DFT results

H at an interstitial site in amorphous Ga-Zn oxide (Ga:Zn = 1:2 at. ratio), model 5 (156 atoms/cell); DD-PBE0 + transition-state theory with r2SCAN prefactors (remark: a learned potential made the glass; the activation energy is too high, to judge by measurements); log₁₀ Dq (cm² s⁻¹), q = +1, at 100 °C: -19.6; log₁₀ Dq (cm² s⁻¹), q = +1, at 200 °C: -15.8; log₁₀ Dq (cm² s⁻¹), q = +1, at 300 °C: -13.4; log₁₀ Dq (cm² s⁻¹), q = +1, at 400 °C: -11.7
H at an interstitial site in amorphous In-Zn oxide (In:Zn = 2:1 at. ratio), model 1 (168 atoms/cell); HSE06 + transition-state theory with r2SCAN prefactors (remark: a learned potential made the glass; the activation energy is too high, to judge by measurements); log₁₀ Dq (cm² s⁻¹), q = +1, at 100 °C: -17.5
H at an interstitial site in amorphous Ga-Zn oxide (Ga:Zn = 1:1 at. ratio), mean over samples; HSE06 (relaxed in HSE06) + transition-state theory with r2SCAN prefactors (remark: a learned potential made the glass; the activation energy is too high, to judge by measurements); log₁₀ Dq (cm² s⁻¹), q = +1, at 100 °C: -16.8; log₁₀ Dq (cm² s⁻¹), q = +1, at 200 °C: -13.6
an O vacancy in amorphous Ga-Zn oxide (Ga:Zn = 5:1), 174-atom sample no. 5; HSE06 + transition-state theory with r2SCAN prefactors (remark: a learned potential made the glass; not checked against measurements; corrected for the glass's own relaxation); log₁₀ Dq (cm² s⁻¹), q = +2, at 100 °C: -20.2; log₁₀ Dq (cm² s⁻¹), q = +2, at 200 °C: -16.3; log₁₀ Dq (cm² s⁻¹), q = +2, at 300 °C: -13.9; log₁₀ Dq (cm² s⁻¹), q = +2, at 400 °C: -12.1
H_i in a-In-Ga-Zn-O (In:Ga:Zn = 3:1:1), mean over samples; HSE06 (relaxed in HSE06) + transition-state theory with r2SCAN prefactors (remark: a learned potential made the glass; the activation energy is too high, to judge by measurements); log₁₀ Dq (cm² s⁻¹), q = +1, at 100 °C: -18.0
H_i in a-In-Ga-Zn-O (In:Ga:Zn = 1:1:2), model 4 (162 atoms/cell); DD-PBE0 + transition-state theory with r2SCAN prefactors (remark: a learned potential made the glass; the activation energy is too high, to judge by measurements); log₁₀ Dq (cm² s⁻¹), q = +1, at 100 °C: -20.9; log₁₀ Dq (cm² s⁻¹), q = +1, at 200 °C: -16.8; log₁₀ Dq (cm² s⁻¹), q = +1, at 300 °C: -14.2; log₁₀ Dq (cm² s⁻¹), q = +1, at 400 °C: -12.3
V_O in amorphous Ga-Zn-O (Ga:Zn = 1:5 at. ratio), mean over samples; HSE06 + transition-state theory with r2SCAN prefactors (remark: a learned potential made the glass; not checked against measurements); log10 of the effective defect diffusivity in cm²/s at 100 °C, Fermi level at the conduction band minimum, including trapping at charge 0: -24.8
oxygen vacancy in amorphous In–Ga–Zn–O (In:Ga:Zn = 10:1:1), model 2 (177 atoms/cell); HISS + transition-state theory with r2SCAN prefactors (remark: a learned potential made the glass; not checked against measurements); log₁₀ Dq (cm² s⁻¹), q = +2, at 100 °C: -20.4; log₁₀ Dq (cm² s⁻¹), q = +2, at 200 °C: -16.6
H_i in a-In-Ga-Zn-O (In:Ga:Zn = 1:2:1), model 6 (171 atoms/cell); HSE06 (relaxed in HSE06) + transition-state theory with r2SCAN prefactors (remark: a learned potential made the glass; the activation energy is too high, to judge by measurements); log10 of the effective defect diffusivity in cm²/s at 200 °C, Fermi level at the conduction band minimum, including trapping at charge -1: -11.4
H_i in a-In-Si-Zn-O (In:Si:Zn = 3:1:2), model 5 (145 atoms/cell); r2SCAN + transition-state theory (remark: a learned potential made the glass; the activation energy is too high, to judge by measurements on In-Ga-Zn oxides); log₁₀ Dq (cm² s⁻¹), q = +1, at 100 °C: -17.0; log₁₀ Dq (cm² s⁻¹), q = +1, at 200 °C: -13.7; log₁₀ Dq (cm² s⁻¹), q = +1, at 300 °C: -11.5; log₁₀ Dq (cm² s⁻¹), q = +1, at 400 °C: -10.1
H_i in a-In-Ga-Zn-O (In:Ga:Zn = 1:1:4), model 4 (156 atoms/cell); HSE06 + transition-state theory with r2SCAN prefactors (remark: a learned potential made the glass; the activation energy is too high, to judge by measurements); log₁₀ Dq (cm² s⁻¹), q = +1, at 100 °C: -14.2; log₁₀ Dq (cm² s⁻¹), q = +1, at 200 °C: -11.6; log₁₀ Dq (cm² s⁻¹), q = +1, at 300 °C: -10.0
interstitial H in amorphous In-W oxide (In:W = 5:1), 165-atom sample no. 6; HSE06 (relaxed in HSE06) + transition-state theory with r2SCAN prefactors (remark: a learned potential made the glass; the activation energy is too high, to judge by measurements on In-Ga-Zn oxides); log₁₀ Dq (cm² s⁻¹), q = +1, at 100 °C: -19.6; log₁₀ Dq (cm² s⁻¹), q = +1, at 200 °C: -15.4; log₁₀ Dq (cm² s⁻¹), q = +1, at 300 °C: -12.7; log₁₀ Dq (cm² s⁻¹), q = +1, at 400 °C: -10.8
H at an interstitial site in low-density amorphous InGaZnO4, ρ = 4.75 g cm⁻³, model 2 (168 atoms/cell); HSE06 (relaxed in HSE06) + transition-state theory with r2SCAN prefactors (remark: a learned potential made the glass; the activation energy is too high, to judge by measurements); log₁₀ Dq (cm² s⁻¹), q = +1, at 100 °C: -23.3
H_i in a-In-Ga-Sn-O (In:Ga:Sn = 4:1:1), model 2 (155 atoms/cell); DD-PBE0 + transition-state theory with r2SCAN prefactors (remark: a learned potential made the glass; the activation energy is too high, to judge by measurements on In-Ga-Zn oxides); log₁₀ Dq (cm² s⁻¹), q = +1, at 100 °C: -17.4; log₁₀ Dq (cm² s⁻¹), q = +1, at 200 °C: -14.1; log₁₀ Dq (cm² s⁻¹), q = +1, at 300 °C: -12.0; log₁₀ Dq (cm² s⁻¹), q = +1, at 400 °C: -10.6